First-principles data

We ran HSE06@PBE on Ru4Ge3Si [R3] and found that its computed widest band gap in the vicinity of the Fermi level is 0.448 eV and its computed gap between the highest occupied and lowest unoccupied levels is 0.448 eV.

We ran PET-MAD-S 1.6 (machine-learned potential) on AlIn2GaP4 (aluminum indium gallium phosphide) [Pm] and found that its G_VRH is 38.58 GPa, its Hill-averaged Young's modulus is 98.22 GPa, its formation energy referenced to the Pm phases of In3GaP4 and Al3GaP4 is 0.672 meV/atom, its Hill-averaged Poisson ratio is 0.273, its calculated Vickers hardness (empirical relation) is 5.826 GPa and its longitudinal sound velocity vl (polycrystalline) is 5.503 km/s.

We ran PBEsol on Au6Ag [C2/m] (remark: without LO-TO splitting) and found that its highest Γ-point phonon frequency is 149 cm-1.

We ran rev-vdW-DF2 on silicon-site gallium (GaSi) (site 2 of 5) in Si5C4Ge [Cm] (on 1 of 15 sublattice sites) (remark: doubtful: the k-mesh, or the interpolation on it, may be too coarse) and found that its average DOS within approximately ±0.4 eV of the Fermi level is 0.049 states/eV per atom.

When rutile (TiO2) is calculated with LDA, the computed energy gap is 1.81 eV. When it is measured, the band gap is 3.06 eV (rutile, 298 K).

When the (1 0 0) facet of HfTiO4 (hafnium titanium oxide) [P-42_1m] (film thickness 4.7 Å) is calculated with LDA, the IP is 8.09 eV.

When neutral antisite hafnium on the titanium sublattice (HfTi) in Hf2TiN3 (hafnium titanium nitride) [P-3m1] (24-atom supercell, referenced to the pure elements) is calculated with PET-MAD-S 1.6 (machine-learned potential), the formation enthalpy is 0.23 eV.

When selenium-site iodine (ISe) in zinc blende MgSe (12.5% I-doped) is calculated with PBE+D3(BJ) (remark: doubtful: the moment doesn't fit the electron count, so bands are partly filled on this k-mesh), the total spin moment per cell is 0.747 μ_B and the max. atomic spin moment ms is 0.013 μ_B.

We ran PBE+D3(BJ) on SnPt2S3Se3 [Cm] and found that its average volume per atom is 20.6 Å³/atom.

When W3MoO12 (tungsten molybdenum oxide) [P4] is calculated with HSEsol, the computed widest band gap in the vicinity of the Fermi level is 1.780 eV and the computed gap between the highest occupied and lowest unoccupied levels is 1.780 eV.

When an ultrathin sheet of TaNbMo2O11 (tantalum niobium molybdenum oxide) [R3m] (layer count 1) is calculated with HSE06@PBE (remark: doubtful), the electron affinity χ is 5.62 eV.

We ran LDA on a (10-10)-oriented hexagonal close-packed Ni surface (film thickness 17.2 Å) (remark: doubtful: it includes the strain energy of another functional's geometry) and found that its surface formation energy is 2.47 J/m^2. Experiment gives Ni (Fm-3m) a mean surface energy of 2.28 J/m² (solid-vapor surface).